Simulation summary

At the r2SCAN level, monoclinic Pr$_2$NdPmN$_4$ (P2/m) shows a nearest neighbours (Pm–N) of 2.57 Å, a nearest neighbours (Nd–N) of 2.58 Å and a nearest neighbours (Pr–N) of 2.60 Å.
At the r2SCAN level, tetragonal Y$_3$Pt$_5$Cu$_2$ (P4/mbm) shows a nearest neighbours (Pt–Cu) of 2.53 Å, a nearest neighbours (Y–Cu) of 2.78 Å and a nearest neighbours (Y–Pt) of 2.92 Å.
At the r2SCAN level, monoclinic YZrO$_3$ (C2) shows a nearest neighbours (Zr–O) of 2.07 Å and a nearest neighbours (Y–O) of 2.19 Å.
According to r2SCAN, cubic Co$_{21}$In$_2$B$_6$ (Fm$\bar{3}$m) has a nearest neighbours (Co–B) of 2.08 Å, a nearest neighbours (Co–Co) of 2.36 Å and a nearest neighbours (Co–In) of 2.51 Å.
At the r2SCAN level, tetragonal Ca$_2$IrO$_4$ (I4$_1$/acd) shows a nearest neighbours (Ir–O) of 1.97 Å and a nearest neighbours (Ca–O) of 2.26 Å.
According to r2SCAN+U, Ho-211 (BaHo$_2$CuO$_5$) has a nearest neighbours (Cu–O) of 1.98 Å, a nearest neighbours (Ho–O) of 2.26 Å and a nearest neighbours (Ba–O) of 2.61 Å.
At the r2SCAN level, rhombohedral Ga$_7$Sn$_6$ (R$\bar{3}$m) shows a nearest neighbours (Ga–Ga) of 2.79 Å and a nearest neighbours (Ga–Sn) of 2.93 Å.
At the r2SCAN+rVV10 level, orthorhombic Cs$_4$AtCl$_3$ (Cmmm) shows a nearest neighbours (Cs–Cl) of 3.41 Å and a nearest neighbours (Cs–At) of 3.75 Å.
According to r2SCAN, monoclinic B$_8$O (P2$_1$/m) has a nearest neighbours (B–O) of 1.45 Å and a nearest neighbours (B–B) of 1.68 Å.
According to r2SCAN, trigonal La$_9$In$_3$O$_2$ (P$\bar{3}$m1) has a nearest neighbours (La–O) of 2.52 Å and a nearest neighbours (La–In) of 3.61 Å.
At the r2SCAN+rVV10 level, tetragonal Cs$_3$Ag$_2$Br$_6$ (I4/mmm) shows a nearest neighbours (Ag–Br) of 2.68 Å and a nearest neighbours (Cs–Br) of 3.57 Å.
According to r2SCAN, cubic K$_4$NaCu$_3$F$_{12}$ (Im$\bar{3}$m) has a nearest neighbours (Cu–F) of 1.86 Å, a nearest neighbours (Na–F) of 2.19 Å and a nearest neighbours (K–F) of 2.87 Å.
According to r2SCAN+rVV10, orthorhombic germanium dibromide (GeBr$_2$) (Cmce) has a nearest neighbours (Ge–Br) of 2.81 Å.
According to r2SCAN, tetragonal Zr$_4$Cu (I4/m) has a nearest neighbours (Zr–Cu) of 2.83 Å.
At the r2SCAN level, tetragonal Sc$_2$WRh$_5$B$_2$ (P4/mbm) shows a nearest neighbours (Rh–B) of 2.18 Å, a nearest neighbours (W–Rh) of 2.67 Å and a nearest neighbours (Sc–B) of 2.71 Å.
According to r2SCAN, Sc2NiSi2 (P4/mbm) has a nearest neighbours (Ni–Si) of 2.36 Å and a nearest neighbours (Sc–Si) of 2.67 Å.
At the r2SCAN+U+rVV10 level, monoclinic Cu$_2$VBr$_6$ (C2/c) shows a nearest neighbours (Cu–Br) of 2.34 Å and a nearest neighbours (V–Br) of 2.51 Å.
At the r2SCAN level, YCrB4 (Pbam) shows a nearest neighbours (B–B) of 1.72 Å, a nearest neighbours (Cr–B) of 2.28 Å and a nearest neighbours (Y–B) of 2.62 Å.
According to r2SCAN+rVV10, BiPt2Te2 (P63/mmc) has a nearest neighbours (Pt–Te) of 2.69 Å and a nearest neighbours (Bi–Pt) of 2.84 Å.
At the r2SCAN level, monoclinic Hf$_2$TiNi$_3$PdAs$_4$ (Pm) shows a nearest neighbours (Ni–As) of 2.33 Å, a nearest neighbours (Pd–As) of 2.50 Å, a nearest neighbours (Ti–As) of 2.54 Å and a nearest neighbours (Hf–As) of 2.71 Å.
According to r2SCAN, orthorhombic Sc$_5$NiGa$_2$ (Pbam) has a nearest neighbours (Sc–Ni) of 2.57 Å and a nearest neighbours (Sc–Ga) of 2.82 Å.
At the r2SCAN level, monoclinic La$_3$Pt$_4$Ga$_2$ (C2/m) shows a nearest neighbours (Pt–Ga) of 2.58 Å and a nearest neighbours (La–Pt) of 2.95 Å.
According to r2SCAN, monoclinic U$_4$PSe$_3$ (P2/m) has a nearest neighbours (U–P) of 2.84 Å and a nearest neighbours (U–Se) of 2.90 Å.
At the r2SCAN level, Ca2YMg2 (Cmmm) shows a nearest neighbours (Y–Mg) of 3.29 Å and a nearest neighbours (Ca–Mg) of 3.42 Å.